Simulation summary

According to r²SCAN, aluminum-site tin in AlMo₃ (Pm-3n, #223) has a Bader charge of Sn of -0.34 e, a magnetic moment of Sn of 0 μB, a relaxation volume of 5.9 Å³ and a shortest Sn-Mo distance of 2.82 Å.